Computed values

r2SCAN run on TaN (31-44) twin boundary (WC type) (remark: a lower structure may exist) finished: min. N-N interatomic distance, d_min = 2.44 Å, shortest N-Ta contact = 2.07 Å, min. Ta-Ta interatomic distance, d_min = 2.64 Å
r2SCAN run on Σ67 (337)[1-10] symmetric tilt grain boundary in rock-salt ZrN (remark: a lower structure may exist) finished: min. N-N interatomic distance, d_min = 2.59 Å, shortest N-Zr contact = 2.09 Å, min. Zr-Zr interatomic distance, d_min = 3.01 Å
r2SCAN run on Σ29 (423)[11-2] symmetric tilt grain boundary in rock-salt TiN finished: min. N-N interatomic distance, d_min = 2.42 Å, shortest N-Ti contact = 1.96 Å, min. Ti-Ti interatomic distance, d_min = 2.52 Å